First-principles data

rhombohedral aluminium sulfide (space group R-3c), evaluated at temperature T = 300 K
functional: r2SCAN
lattice thermal conductivity within one 100 nm grain (a): 6.9 W/(m K)
lattice thermal conductivity within one 100 nm grain (b): 6.9 W/(m K)
lattice thermal conductivity within one 100 nm grain (c): 8.8 W/(m K)

triclinic IrP₃O₉ (space group P-1), evaluated at temperature T = 600 K
functional: r2SCAN
lattice thermal conductivity within one 100 nm grain (a): 2.0 W/(m K)
lattice thermal conductivity within one 100 nm grain (b): 2.3 W/(m K)
lattice thermal conductivity within one 100 nm grain (c): 2.1 W/(m K)

MgCdS2 (space group P-4m2), at 300 K
functional: r2SCAN
lattice thermal conductivity within one 100 nm grain (a): 7.3 W/(m K)
lattice thermal conductivity within one 100 nm grain (b): 7.3 W/(m K)
lattice thermal conductivity within one 100 nm grain (c): 3.6 W/(m K)

orthorhombic AgScZrS₄ (space group Imma), evaluated at temperature T = 600 K
functional: r2SCAN
lattice thermal conductivity within one 100 nm grain (a): 1.1 W/(m K)
lattice thermal conductivity within one 100 nm grain (b): 1.0 W/(m K)
lattice thermal conductivity within one 100 nm grain (c): 0.96 W/(m K)

orthorhombic ZnSiAsP (space group I2₁2₁2₁), evaluated at temperature T = 600 K
functional: r2SCAN
lattice thermal conductivity within one 100 nm grain (a): 4.3 W/(m K)
lattice thermal conductivity within one 100 nm grain (b): 4.3 W/(m K)
lattice thermal conductivity within one 100 nm grain (c): 3.6 W/(m K)

rhombohedral K₂Hf₃OF₁₂ (space group R-3m), evaluated at temperature T = 600 K
functional: r2SCAN
lattice thermal conductivity within one 100 nm grain (a): 1.2 W/(m K)
lattice thermal conductivity within one 100 nm grain (b): 1.2 W/(m K)
lattice thermal conductivity within one 100 nm grain (c): 0.63 W/(m K)

Mn₂SiS₄ olivine, evaluated at temperature T = 600 K
functional: r2SCAN
lattice thermal conductivity within one 100 nm grain (a): 0.85 W/(m K)
lattice thermal conductivity within one 100 nm grain (b): 1.1 W/(m K)
lattice thermal conductivity within one 100 nm grain (c): 1.4 W/(m K)

hexagonal Ba₃Mn₂HfO₉ (space group P6₃/mmc), evaluated at temperature T = 300 K
functional: r2SCAN+U
lattice thermal conductivity within one 100 nm grain (a): 3.7 W/(m K)
lattice thermal conductivity within one 100 nm grain (b): 3.7 W/(m K)
lattice thermal conductivity within one 100 nm grain (c): 4.2 W/(m K)

Bi6TeO12 (space group R-3), at 300 K
functional: r2SCAN+rVV10
lattice thermal conductivity within one 100 nm grain (a): 1.5 W/(m K)
lattice thermal conductivity within one 100 nm grain (b): 1.5 W/(m K)
lattice thermal conductivity within one 100 nm grain (c): 2.7 W/(m K)

rhombohedral MnGe₂Te₄ (space group R-3m), evaluated at temperature T = 300 K
functional: r2SCAN+rVV10
remark: metallic, and in good metals electrons carry most of the heat; the lattice part leaves out scattering by electrons, so may be too high
lattice thermal conductivity within one 100 nm grain (a): 3.5 W/(m K)
lattice thermal conductivity within one 100 nm grain (b): 3.5 W/(m K)
lattice thermal conductivity within one 100 nm grain (c): 0.45 W/(m K)

monoclinic palladium diarsenide (space group C2/c), evaluated at temperature T = 600 K
functional: r2SCAN
lattice thermal conductivity within one 100 nm grain (a): 3.8 W/(m K)
lattice thermal conductivity within one 100 nm grain (b): 6.8 W/(m K)
lattice thermal conductivity within one 100 nm grain (c): 7.8 W/(m K)

triclinic Gd₂W₂O₉ (space group P-1), evaluated at temperature T = 600 K
functional: r2SCAN
lattice thermal conductivity within one 100 nm grain (a): 1.5 W/(m K)
lattice thermal conductivity within one 100 nm grain (b): 1.5 W/(m K)
lattice thermal conductivity within one 100 nm grain (c): 1.4 W/(m K)